Q: What does r²SCAN give for an O atom (bonded to 2 In, 1 Ga and 1 Zn at 1.83 to 2.43 Å) in amorphous In-Ga-Zn oxide (In:Ga:Zn = 5:1:6) (defect-free, quenched sample 2) (remark: such values missed their lab check; a learned potential made the glass)?
A: The ¹⁷O QCC (C_Q) is 3.57 MHz and the asymmetry parameter η of the electric field gradient tensor is 0.35.

Task: estimate the HSE06-D3(BJ)//r2SCAN+rVV10 result for the reaction BH3(g) + Cl* → BH2* + HCl(g) (exchange with a surface group; the two bonds swap partners) at a surface Si atom on Cl:Si(001)-2×1 (2.36 nm² cell) (remark: not checked against measurements).
Answer: binding energy of the reactant to the surface (negative if bound) -0.23 eV, reaction energy after byproduct desorption, relative to the separated reactants 0.67 eV, energy of the adsorbed products relative to the separated reactants, prior to desorption 0.20 eV and energy change on desorption of the product molecule (adsorbed → gas) 0.47 eV

Task: estimate the r2SCAN+rVV10 result for single Nb atom on freestanding pristine monolayer 1H-MoSe2 (remark: this method missed its lab check; a lower state that displaces an atom of the sheet isn't counted).
Answer: −ΔE_ads at the most stable site, relative to the free atom 3.22 eV and energy at the most stable site relative to bulk Nb 3.54 eV

Task: estimate the HSE06-D3(BJ)//r2SCAN+rVV10 result for WOCl4 adsorbed on a-Al2O3 (7.2 OH/nm²) (1.11 nm² cell) (remark: not checked against measurements; includes a surface proton's move; one patch of a glass that a learned potential made; the slab has a lower form).
Answer: adsorption energy of the intact molecule, negative when bound -1.96 eV

Q: What does LDA give for a 5-layer stack of WS2 in AbA CaC BcB CaC AcA stacking (sites lettered from the bottom, anions in capitals) (remark: not checked against measurements)?
A: The interlayer gap d between layers 1 and 2 from the bottom, measured between facing atomic planes is 2.937 Å, the interlayer gap d between layers 2 and 3 from the bottom, measured between facing atomic planes is 2.942 Å, the interlayer gap d between layers 3 and 4 from the bottom, measured between facing atomic planes is 2.942 Å and the interlayer gap d between layers 4 and 5 from the bottom, measured between facing atomic planes is 2.948 Å.

Task: estimate the RPBE//r2SCAN+rVV10 result for the etch step *WO + *Cl → WOCl(g) (the W is an adatom, and takes Cl from the terrace) on (110) surface of tungsten carrying 0.9 Cl per nm² on the terrace (1.13 nm² cell) (remark: not checked against measurements).
Answer: ΔE_rxn before desorption of the products 0.97 eV and ΔEr to the lowest-energy adsorbed product found -0.70 eV

Task: estimate the HSE06 on r2SCAN geometries result for an O atom (bonded to 2 In, 1 Ga and 1 Zn; to 1 In, 1 Ga and 1 Zn without the defect; 3.27 Å from the defect) at interstitial H (charge +1; as a hydroxyl; nearest metals Zn at 2.4 Å, In at 2.7 Å, Zn at 2.9 Å, Ga at 3.0 Å and Zn at 3.0 Å) in amorphous InGaZnO4 cooled from the melt at 3 K/ps (remark: such values missed their lab check; a learned potential made the glass; includes a lasting rearrangement of the glass).
Answer: ¹⁷O QCC (C_Q) 3.89 MHz

Q: What does r²SCAN give for Ga-doped antipolar orthorhombic Pbca Hf0.5Zr0.5O2 with 6.25% Ga on the cation sites and 1.56% charge-compensating O vacancies on the O sites (clamped to the polar phase's (001) plane at +3% biaxial strain, in its own lowest orientation, one quasi-random Hf15Zr15Ga2O63 cell) (remark: not checked against measurements)?
A: The ΔE relative to the m-phase film is 110.6 meV per formula unit.